SnSiC2 (P3m1), neutral C vacancy (site 1 of 6), 36-atom cell by GGA-PBEsol → theoretical gap between the highest occupied and lowest unoccupied levels 0.000 eV